Calculated properties

We ran DFT-PBEsol on V2CrCo (P4/mmm, tetragonal) and found that its enthalpy of formation is -0.1 eV per atom. We ran SCAN+rVV10 on Pt8Sb (I4/mmm, tetragonal) (remark: doubtful: it includes the strain energy of another functional's geometry) and found that its enthalpy of formation is -0.1 eV per atom. We ran hybrid DFT (HSE06) on CoCuInSb (Pmn21, orthorhombic) and found that its enthalpy of formation is 0.2 eV per atom. We ran SOGGA on Fr5Cl2I3 (C2/m) and found that its enthalpy of formation is -1.7 eV per atom. When NaLa2TlS4 (P2/m) is calculated with PET-OMat-S (machine-learned potential), the enthalpy of formation is -1.7 eV per atom. We ran r2SCAN+SOC on YHg3 (P63/mmc, hexagonal) (remark: doubtful: it includes the strain energy of another functional's geometry) and found that its enthalpy of formation is -0.5 eV per atom. When Ir2Pd2Co3NiSi4 (Fmm2, orthorhombic) is calculated with DFT (r2SCAN), the enthalpy of formation is -0.4 eV per atom. When MgSnP (R-3m, rhombohedral) is calculated with DFT (r2SCAN), the enthalpy of formation is -0.4 eV per atom. We ran DFT-PBEsol on LaBiO4 (C2/c) and found that its enthalpy of formation is -2.0 eV per atom. Experiment gives AgInSe2 (I-42d) a formation enthalpy of -241.8 kJ/mol. We ran MS1 on AgInSe2 (Pna21) (remark: doubtful: it includes the strain energy of another functional's geometry) and found that its enthalpy of formation is -0.4 eV per atom. When BaSrPd2P2 (P-3m1, trigonal) is calculated with DFT-PBEsol, the enthalpy of formation is -1.0 eV per atom. When FeCoNi2 (P-3m1, trigonal) is calculated with PET-OMat-S (machine-learned potential), the enthalpy of formation is 0.0 eV per atom. When AuN2Se (P-1, triclinic) is calculated with PET-OMat-S+D3(BJ) (machine-learned potential) (remark: doubtful: it relaxed to a cell whose proportions differ from the given one's by over 8%), the enthalpy of formation is 0.0 eV per atom. We ran DFT (LDA) on CaCuIn (P-62m, hexagonal) (remark: doubtful: it includes the strain energy of another functional's geometry) and found that its enthalpy of formation is -0.3 eV per atom. When HfTi3Pd2 (P4mm) is calculated with DFT-PBEsol, the enthalpy of formation is -0.5 eV per atom. When Sc6ON4 (C2/m, monoclinic) is calculated with SevenNet-l3i5 (machine-learned potential), the enthalpy of formation is -2.0 eV per atom. We ran PET-OMat-S (machine-learned potential) on Mg4IrPtSi2 (P-6m2, hexagonal) and found that its enthalpy of formation is -0.6 eV per atom. When SrCuAs (P-6m2, hexagonal) is calculated with r2SCAN+SOC, the enthalpy of formation is -0.9 eV per atom. When Ba2SrZr2PbO9 (P-3m1, trigonal) is calculated with DFT (r2SCAN), the enthalpy of formation is -3.1 eV per atom. When LaRh2P2 (I4/mmm, tetragonal) is calculated with r2SCAN+SOC (remark: doubtful: it includes the strain energy of another functional's geometry), the enthalpy of formation is -1.2 eV per atom. When Ba2TmCu3O6 (P4/mmm) is calculated with DFT (r2SCAN) (remark: doubtful: it includes the strain energy of another functional's geometry), the enthalpy of formation is -2.1 eV per atom. We ran DFT (LDA) on potassium metathioborate (KBS2) (R-3c, rhombohedral) (remark: doubtful: it includes the strain energy of another functional's geometry) and found that its enthalpy of formation is -0.9 eV per atom. When BaPb2C2O6F2 (R-3m, rhombohedral) is calculated with r2SCAN+rVV10, the enthalpy of formation is -2.2 eV per atom. When Mg5S3Te2 (Immm, orthorhombic) is calculated with DFT-PBEsol, the enthalpy of formation is -1.2 eV per atom.